{"formula": "GaScN2", "sg": "P3m1, #156", "xc": "PET-OMat-S (machine-learned potential)", "mean lattice thermal conductivity at 300 K [W/(m K)]": 43.46, "lattice thermal conductivity across the c axis at 300 K [W/(m K)]": 48.17, "lattice thermal conductivity along the c axis at 300 K [W/(m K)]": 34.05, "mean lattice thermal conductivity at 300 K with a single isotope of each element [W/(m K)]": 44.71}
{"formula": "cubic K2SiF6", "sg": "Fm-3m", "case": "at 9 GPa", "xc": "PET-OMAD-S (machine-learned potential)", "mean lattice thermal conductivity at 300 K [W/(m K)]": 3.646, "mean lattice thermal conductivity at 300 K with a single isotope of each element [W/(m K)]": 3.664}
{"formula": "zinc-blende BeSe", "sg": "F-43m, #216", "xc": "PET-OMAD-S+D3(BJ) (machine-learned potential)", "mean lattice thermal conductivity at 300 K [W/(m K)]": 120.1, "mean lattice thermal conductivity at 300 K with a single isotope of each element [W/(m K)]": 260.2}
{"formula": "AlSc2N3", "sg": "P-3m1, #164", "xc": "PET-OMAD-S (machine-learned potential)", "mean lattice thermal conductivity at 300 K [W/(m K)]": 20.44, "lattice thermal conductivity across the c axis at 300 K [W/(m K)]": 21.12, "lattice thermal conductivity along the c axis at 300 K [W/(m K)]": 19.06, "mean lattice thermal conductivity at 300 K with a single isotope of each element [W/(m K)]": 20.44}